Computed values

- Si3Ge13 (P3m1): DFT-PBEsol (remark: doubtful: it includes the strain energy of another functional's geometry) formation energy per atom 0.02 eV/atom
- lutetium tantalate (LuTaO4) (P-4m2): DFT (LDA) formation energy per atom -3.59 eV/atom
- MgCdCo4O8 (F-43m): DFT-PBEsol (remark: doubtful: it includes the strain energy of another functional's geometry) formation energy per atom -1.30 eV/atom
- BiInAu2Co (P3m1): SevenNet-l3i5 (machine-learned potential) formation energy per atom 0.17 eV/atom
- MgZnO2 (Cm): DFT-PBE formation energy per atom -2.05 eV/atom
- NbVO4 (P-4m2): DFT-r2SCAN (remark: doubtful: it includes the strain energy of another functional's geometry) formation energy per atom -2.64 eV/atom
- Ge7Sn (P3m1): DFT-PBE formation energy per atom 0.04 eV/atom
- Ga3Ag3S2Se4, 2D sheet: DFT-PBE (remark: doubtful: it includes the strain energy of another functional's geometry) formation energy per atom -0.29 eV/atom
- SnCd2SiO6 (R3): DFT-PBEsol formation energy per atom -1.79 eV/atom
- Ge5C3 (Pm): DFT-r2SCAN formation energy per atom 0.55 eV/atom
- InGa2P2Sb (Imm2): DFT-PBE formation energy per atom -0.25 eV/atom
- HfZr3O8 (R-3m): MACE-MPA-0 (machine-learned potential) formation energy per atom -3.50 eV/atom
- NiPtSmSi2 (I4mm): MACE-MPA-0 (machine-learned potential) formation energy per atom -0.87 eV/atom
- Al2Y5LaO12 (Cm): DFT-PBE (remark: doubtful: it includes the strain energy of another functional's geometry) formation energy per atom -3.40 eV/atom
- yttrium niobate (YNbO4) (P-421m): DFT-PBEsol formation energy per atom -3.19 eV/atom
- Ga4InP5 (Imm2): DFT-PBE formation energy per atom -0.37 eV/atom